Calculations on Mg4Ni3Sn8 [P-4m2] with r²SCAN yield a N(EF) of 0.48 per eV per atom.
With r²SCAN shifted to the HSE06 gap, we obtain for Rb3MoN3 [No. 63] a long-wavelength refractive index of 2.23, a high-frequency dielectric constant ε∞ of 4.96, an optical constant n at 589 nm of 2.57, an optical birefringence (λ → ∞) of 0.121, a refractive-index anisotropy at 589 nm of 0.607 and a direct-transition absorption onset at α = 1 × 10⁴ cm⁻¹ of 2.22 eV.